We ran r²SCAN on a SrCaNCl(11-20) slab in R3m, rhombohedral (3.7-Å-thick slab) and found that its surface formation energy is 0.67 J m⁻².
We ran optB86b-vdW on substitutional indium on the silicon site (10-fold site) in pentatantalum trisilicide (Ta5Si3) in Fmmm, orthorhombic (on 1 of 12 sublattice sites) and found that its density of states within about 0.4 eV of the Fermi energy is 0.348 states/eV per atom.
When a neutral ruthenium-on-hafnium antisite defect (site 2 of 3) in Hf5TaRu6 in Immm, orthorhombic (24-atom supercell, referenced to the pure elements) is calculated with r²SCAN, the formation energy is 2.74 eV.
We ran optB88-vdW on Pt5S4Se6 in P-3m1, trigonal and found that its calculated E_LUMO − E_HOMO is 0.025 eV.
We ran vdW-DF on Lu substituting for Bi in La2BiO2 in I4/mmm (1 in 5) (remark: doubtful: a missing or small moment may come from starting with too little spin, or none) and found that its density of states within about 0.4 eV of the Fermi energy is 0.217 states/eV per atom.
When Mn2AuS4 in Fd-3m, cubic is calculated with r²SCAN, the density of states within about 0.4 eV of the Fermi energy is 0.389 states/eV per atom, the electron spin polarization in an energy window around EF is 91.53 % and the maximum atom-resolved spin moment is 3.702 Bohr magnetons.
We ran r²SCAN on substitutional hafnium on the titanium site in Ti2Te in I4/mmm, tetragonal (on 1 of 18 sublattice sites) and found that its substitution energy E_sub is 0.35 eV.
When Mg3Sc2SiO8 in Cm is calculated with HSE06, the calculated bandgap energy is 5.63 eV.
We ran r2SCAN+D3(BJ) on a sheet of Eu3Bi2S4F4 in I4/mmm, tetragonal (1 monolayer) (remark: doubtful) and found that its density of states within about 0.2 eV of the Fermi energy is 1.080 states/eV per atom.
When a Nb2MoCo(110) slab in P4/mmm, tetragonal (4.5-Å-thick slab) is calculated with r²SCAN (remark: doubtful), the E_vac − EF is 4.37 eV.
We ran PET-OMat-S (machine-learned potential) on a neutral nickel vacancy in C15 YbNi2 (supercell size: 24 atoms, chemical potential limit: Yb-rich) and found that its formation energy is 1.37 eV.
We ran PBEsol on a (100) film of ScPd5Ag2 (thickness ≈ 8 Å, indexed as {110} in the underlying tetragonal cell, Au substituted for the outermost Ag) and found that its density of states within about 0.2 eV of the Fermi energy is 0.609 states/eV per atom.
We ran LDA on HfZrSe4I4 in P1, triclinic (remark: doubtful: it includes the strain energy of another functional's geometry) and found that its formation energy is -1.09 eV/atom.
When substitutional silver on the titanium site in hexagonal zinc metatitanate (on 1 of 8 sublattice sites) is calculated with HSE06 (remark: doubtful: the run may have ended in a false, metastable or unconverged electronic or spin state), the substitution energy E_sub is 12.76 eV.
We ran r²SCAN on substitutional silicon on the phosphorus site (site 1 of 3) in In2Ga2P3Sb in P3m1, trigonal (on 1 of 12 sublattice sites) and found that its lattice parameter a is 4.089 Å, its unit-cell parameter c is 13.86 Å, its average nearest-neighbor distance at the 4-coordinate dopant site is 2.461 Å and its per-atom volume change ΔV/V0 is 0.031 %.
When Ta7NbC4 in P3m1 is calculated with PBEsol, the shear modulus (VRH average) is 143.8 GPa, the aggregate Young's modulus Y (VRH) is 365.6 GPa, the stiffness matrix element C11 is 485.4 GPa, the stiffness matrix element C12 is 166.4 GPa and the stiffness matrix element C13 is 147.5 GPa.